According to GGA-PBE, Ti₅MoSnB₂ [Pm, monoclinic] has a magnetization M of 0.00 μB per atom.

At the r²SCAN+rVV10 level, Ge₂Te₃ [P1, triclinic] shows a magnetization M of 0.00 μB per atom.

According to r²SCAN+rVV10, Mn2Ni2Al [I4/mmm] has a magnetization M of 0.00 μB per atom.

According to r²SCAN+U+rVV10, MnCO₃ [P2/c, monoclinic] has a magnetization M of 0.00 μB per atom.

At the GGA-PBE level, SrPdSn₃ [I4mm, tetragonal] shows a magnetization M of 0.00 μB per atom.

According to r2SCAN meta-GGA, TaNbO₄I₂ [Pm, monoclinic] has a magnetization M of 0.00 μB per atom.

According to r2SCAN meta-GGA, K₃ReO₂(CN)₄ [P1̄, triclinic] has a magnetization M of 0.00 μB per atom.

At the r2SCAN meta-GGA level, Yb₂Sn [P6₃/mmc, hexagonal] shows a magnetization M of 0.00 μB per atom.

At the GGA-PBE level, Sm₃Mg₃Ag₂In [P6̄2m, hexagonal] (remark: 4f moments left out) shows a magnetization M of 0.00 μB per atom.

According to r2SCAN meta-GGA, Y₃Cu₂Zn₂P₅ [R3m, rhombohedral] has a magnetization M of 0.00 μB per atom.

As measured, Fe2O3 (maghemite (γ)) has a saturation moment per atom of 0.472 μB (0 K). At the r2SCAN meta-GGA level, Fe2O3 [Cm] shows a magnetization M of 0.00 μB per atom.

At the GGA-PBE level, TiRh₂ [P6₄22, hexagonal] shows a magnetization M of 0.00 μB per atom.

At the r²SCAN+D4 level, Si5Br12 [R3] shows a magnetization M of 0.00 μB per atom.

At the GGA-PBE level, TlScS₂ [P6₃/mmc, hexagonal] shows a magnetization M of 0.00 μB per atom.

According to r²SCAN+rVV10, vacancy-ordered double perovskite K₂PdCl₆ has a magnetization M of 0.00 μB per atom.

According to r²SCAN+rVV10, Na₂SnN₂ [P3̄m1, trigonal] has a magnetization M of 0.00 μB per atom.